rev-vdW-DF2 predicts that the band of the Si-O stretch of OH bonded to Si (mixed with the bend of OH bonded to Si; motion of the slab's own bonds; 9 modes per cell) at the reacting site before the step O-H* + Hf(OiPr)4 → O-Hf(OiPr)3* + iPrOH on α-cristobalite SiO₂(101) with a single-silanol density of 4.9 nm⁻² (lateral cell size 1.6 nm²) (remark: not checked against measurements) has an infrared intensity (per cell, field normal to the surface) of 610 km/mol.